RbV3O6(SeO3)2 [P63]; DFT (r2SCAN); formation energy -1.95 eV/atom
CrMg14CaO16 [Pmmm, No. 47]; r2SCAN+U; formation energy -2.93 eV/atom
Rb2AlTe3O12 [R-3m]; DFT (r2SCAN); formation energy -1.53 eV/atom
Fr3Br2F [Cmcm, No. 63]; r2SCAN+rVV10; formation energy -2.22 eV/atom